Simulation summary

## BaBi2Cr2O7 (space group C2)
PBE+U results
average volume per atom: 18.5 Å³/atom

## tetragonal AuBr$_{3}$Cs perovskite
MACE-MPA-0 (machine-learned potential) results
average volume per atom: 37.9 Å³/atom